First-principles data

When the (001) surface of alpha-MnS in Fm-3m (20.4 Å film) is calculated with revPBE (remark: not the ground state), the magnetic moment per atom is 2.3 μB per atom.